{"compound": "calcium metagermanate perovskite", "space_group": "No. 62", "system": "uniaxial ε_[001] = +1%, ε⊥ = 0", "method": "r2SCAN+D3(BJ)", "calculated band gap [eV]": 2.9}
{"compound": "Au2BaGaGe", "space_group": "No. 119", "method": "r2SCAN meta-GGA", "volume [Å³ per atom]": 23}
{"compound": "Ru2VZn", "space_group": "No. 123", "method": "r2SCAN meta-GGA", "lattice constant a [Å]": 2.988, "lattice constant c [Å]": 5.957, "density [g/cm³]": 9.941, "mean distance to the nearest neighbour [Å]": 2.572}
{"compound": "CsCl-type CoFe", "system": "+1.2% isotropic strain within the (110) plane", "method": "rev-vdW-DF2", "net magnetic moment [μB per atom]": 2.2, "experiment": "unstrained CoFe (Pm-3m): saturation moment per atom 2.4 μB (nearly complete atomic order)"}